| Crystal | Case | Functional | Remark | Result |
|---|---|---|---|---|
| neutral Pd atom interacting with a neutral Ta atom in vacuum | lowest electronic state found, classical scattering by the repulsive part of the potential, by centre-of-mass energy | scalar-relativistic LDA | not checked against measurements | σ$_{MT}$(E = 100 eV) 4.80 Å²; σ$_{MT}$(E = 300 eV) 3.25 Å²; σ$_{MT}$(E = 1000 eV) 1.95 Å²; σ$_{MT}$(E = 3000 eV) 1.10 Å² |
| homonuclear pair of neutral gold atoms in isolation | lowest electronic state found, classical scattering by the repulsive part of the potential, by centre-of-mass energy | scalar-relativistic r2SCAN | not checked against measurements | σ$_{MT}$(E = 100 eV) 5.93 Å²; σ$_{MT}$(E = 300 eV) 3.97 Å²; σ$_{MT}$(E = 1000 eV) 2.34 Å²; σ$_{MT}$(E = 3000 eV) 1.36 Å² |
| an isolated pair of neutral Cu and Lu atoms | lowest electronic state found, classical scattering by the repulsive part of the potential, by centre-of-mass energy | scalar-relativistic CCSD(T) | not checked against measurements; less sure, as one determinant describes the pair poorly | σ$_{MT}$(E = 100 eV) 4.08 Å²; σ$_{MT}$(E = 300 eV) 2.65 Å² |
| neutral N atom interacting with a neutral Rb atom in vacuum | lowest electronic state found, classical scattering by the repulsive part of the potential, by centre-of-mass energy | scalar-relativistic MP2 | not checked against measurements | σ$_{MT}$(E = 100 eV) 2.58 Å²; σ$_{MT}$(E = 300 eV) 1.52 Å²; σ$_{MT}$(E = 1000 eV) 0.703 Å²; σ$_{MT}$(E = 3000 eV) 0.307 Å² |
| neutral Ar atom interacting with a neutral Se atom in vacuum | lowest electronic state found, classical scattering by the repulsive part of the potential, by centre-of-mass energy | scalar-relativistic Hartree-Fock | not checked against measurements | σ$_{MT}$(E = 100 eV) 3.99 Å²; σ$_{MT}$(E = 300 eV) 2.33 Å²; σ$_{MT}$(E = 1000 eV) 1.12 Å²; σ$_{MT}$(E = 3000 eV) 0.540 Å² |
| neutral Y atom interacting with a neutral Hf atom in vacuum | lowest electronic state found, classical scattering by the repulsive part of the potential, by centre-of-mass energy | scalar-relativistic PBE0 | not checked against measurements | σ$_{MT}$(E = 100 eV) 4.99 Å²; σ$_{MT}$(E = 300 eV) 3.22 Å²; σ$_{MT}$(E = 1000 eV) 1.83 Å²; σ$_{MT}$(E = 3000 eV) 1.02 Å² |
| an isolated pair of neutral P and Sb atoms | lowest electronic state found, classical scattering by the repulsive part of the potential, by centre-of-mass energy | scalar-relativistic Hartree-Fock | not checked against measurements; the basis may hold a barely bound electron too tightly | σ$_{MT}$(E = 3000 eV) 0.618 Å² |
| neutral Cl atom interacting with a neutral As atom in vacuum | lowest electronic state found, classical scattering by the repulsive part of the potential, by centre-of-mass energy | scalar-relativistic MP2 | not checked against measurements | σ$_{MT}$(E = 100 eV) 3.68 Å²; σ$_{MT}$(E = 300 eV) 2.13 Å²; σ$_{MT}$(E = 1000 eV) 1.06 Å² |